compound; case; functional; remark; result
elementary step CO₂* → CO* + O* on Si-terminated MoSi₂(10-11) (hexagonal phase); -; RPBE//rev-vdW-DF2; -; energy of the transition state relative to the gas-phase reactant 0.51 eV
surface-bound CH₃CHCHC on silicon-terminated tetragonal WSi₂(112); -; r2SCAN+rVV10//rev-vdW-DF2; the same calculation in rev-vdW-DF2 missed its lab check; formation energy (against CH4(g) and H2(g)) 3.38 eV
reaction Ru(hfac)2* + O* → Ru(hfac)* + CF3C(O)2CHC(CF3)O* on Ru(0001); hfac: hexafluoroacetylacetonate; RPBE//rev-vdW-DF2; this method puts whole depositions too far uphill; reaction energy (each species adsorbed separately) 1.11 eV
gaseous Ge(NH2)2; name: diamidogermanium; binary-encounter-Bethe (BEB) theory on Hartree-Fock orbitals with an ωB97M-V threshold; "not checked against measurements; its ionization threshold is unsure"; "electron-impact ionization rate coefficient (Maxwellian electrons, kT = 2 eV) 3.7e-16 m³/s; electron-impact ionization rate coefficient (Maxwellian electrons, kT = 3 eV) 2.6e-15 m³/s; electron-impact ionization rate coefficient (Maxwellian electrons, kT = 5 eV) 1.5e-14 m³/s; electron-impact ionization rate coefficient (Maxwellian electrons, kT = 10 eV) 6.7e-14 m³/s"
HCl/a-HfO₂ (coverage 0.8 nm⁻², clean starting surface); 1.20 nm² surface cell; r2SCAN+rVV10; one patch of a glass that a learned potential made; "mean Bader charge before the modification (surface Hf bonded to 1 Cl of the added atoms) 2.67 e; mean Bader charge after the modification (surface Hf bonded to 1 Cl of the added atoms) 2.68 e; mean length of the intact back bonds to O before the modification (surface Hf bonded to 1 Cl of the added atoms) 2.064 Å; mean length of the intact back bonds to O after the modification (surface Hf bonded to 1 Cl of the added atoms) 2.136 Å"
gas-phase dissociation SnMe3(OiPr) → SnMe3 + OiPr; -; ωB97M-V//ωB97X-D3(BJ); not checked against measurements; bond dissociation energy at 0 K 3.57 eV
thermal ALD of RhSi on Si-terminated MnP-type RhSi(011) (axes b < a < c) from [RhCl(CO)2]2, then SiH3Cl; doses: 10 Pa for 2 s then 100 Pa for 10 s, with 5 s purges; a mean-field microkinetic model on r2SCAN+rVV10//rev-vdW-DF2 (worse than guessing on published processes); "this model missed its lab check; growth from the precursor alone may be false; the model has no sink for the precursor's carbon, so any that stays limits growth; no sign that the precursor is stable; some by-products' volatility is assumed; saturation is unsure, as dense layers rebuild the surface; a dose's limit may be the assumed depth at some temperatures"; highest temperature of the ALD window (scanned from 50 to 400 °C) 400 °C
O_i in a-Ga₂O₃; where, in charge state 0, a peroxide bond joins an O with 1.88 and 2.08 Å bonds to Ga and an O with 1.88 and 2.01 Å bonds to Ga, E_F at the conduction band bottom, referenced to half the energy of O₂; HISS; "a learned potential made the glass; not checked against measurements, and a related check on crystals missed; one site in one model"; "formation energy (charge 0) 1.10 eV; formation energy (charge -2) -3.63 eV"